Calculations on an O vacancy holding one H (charge 0; as H on metal; the missing O was bonded to 2 In and 1 Ga; nearest metals In at 2.0 Å, In at 2.1 Å, Ga at 2.2 Å, Ga at 3.4 Å and In at 3.5 Å) in amorphous InGaZnO₄ generated with a cooling rate of 270 K/ps with HSE06 on r2SCAN geometries (remark: not checked against measurements; a learned potential made the glass; the structure isn't a minimum in HSE06; this form is never the stable one in HSE06) yield an overall ESR hyperfine broadening from In, Ga and H nuclei (standard deviation σ) of 324.7 mT, a root-mean-square width of the entire electron spin resonance spectrum arising from indium, gallium and hydrogen hyperfine interactions (neglecting the nucleus that broadens it most) of 87.4 mT and a PR_spin (fraction of cell, ≈170 atoms) of 0.049.